Computed values

hybrid DFT (HSE06) gives X2-scandium monosilicate [C2/c, monoclinic] a calculated band gap of 6.44 eV.
DFT (r2SCAN) gives ZrNbSb [I4/mmm] a photon-energy span of the hyperbolic band of 0.00 eV, a CIE L* of 78.7, an a* (+ red, − green) of -1, a minimum ħω_p over polarizations of 2.82 eV, a median-to-maximum ratio of the plasma frequencies along the three principal axes of 1 and a solar absorptance of a flat surface of 44 %.
hybrid DFT (HSE06) gives Ag₂HgGeS₄ [I4̄2m, tetragonal] a calculated minimum direct energy gap of 1.26 eV, a density ρ of 5.49 g/cc and a formation energy with respect to competing phases of 13 meV per atom. Experiment gives Ag2HgGeS4 (orthorhombic) a density of 5.629 g/cm³ (calculated from X-ray cell).
the bands' velocities (r2SCAN, with PBEsol's spin-orbit correction) predicts that titanium tritelluride [P2₁/m, monoclinic] has a plasma frequency (r2SCAN, with any SOC correction) of 3.04 eV.
r2SCANh gives Ag₂HgGeTe₃S [P1, triclinic] a heat of formation of -0.19 eV/atom.
spin-polarised G₀W₀@HSE06 predicts that MgMn₂SnO₆ [R3, rhombohedral] (start: HSE06) has a height of the lowest empty d state above the conduction band bottom from one-shot GW on top of HSE06 of 0.00 eV.
r2SCAN+rVV10 predicts that Cd2ZnTe3 [Cc] has a lattice contribution to the thermal conductivity along a at 300 K (Boltzmann transport, r2SCAN functional) of 4.20 W/mK, a r2SCAN lattice thermal conductivity κL in the b direction at 300 K from the phonon Boltzmann equation of 3.79 W/mK, a lattice thermal conductivity along [001] at 300 K obtained by solving the BTE with r2SCAN force constants of 3.83 W/mK, a κ-weighted median phonon MFP (r2SCAN, BTE, 300 K) of 156.0 nm, an average lattice thermal conductivity κL at 300 K without isotope scattering (Boltzmann transport equation, r2SCAN) of 3.98 W/mK and a proportion of heat-carrying phonon scattering due to four-phonon interactions in an r2SCAN BTE calculation at 300 K of 22.5 %.
DFT (r2SCAN) predicts that a (213̄1) slab of La₆ZrO₁₂ [R3̄, rhombohedral] has a surface energy σ of 0.61 J/m^2.
DFT (r2SCAN) gives a (001) slab of SrRhGe₂ [Cmcm, orthorhombic] a surface energy σ of 0.90 J/m^2.
DFT (r2SCAN) gives Pd₇Cu [Fm3̄m, cubic] (remark: the magnetic order is undecided) a maximum magnetic moment on an individual atom of 0.27 μB, a μ0M of 0.18 T, an abs((N_↑ − N_↓)/(N_↑ + N_↓)) at EF of 25 % and an energy gain of the FM state over the most stable alternative spin configuration of 4 meV per magnetic atom.
DFT (r2SCAN) gives Pb2(BO3)Br [P321] (gap: own, wavelength: 589, thickness: 500) a calculated optical absorption edge minus bandgap of 0.11 eV, a calculated Kane parameter Ep for the transition across the lowest direct bandgap of 1.00 eV, a real part of the complex refractive index at 589 nm of 2.15 and a birefringence value (Δn) at λ = 589 nm of 0.029.
DFT (r2SCAN) gives Ba₂TbWO₆ [Fm3̄m, cubic] a mean atomic volume of 14.9 Å³/atom.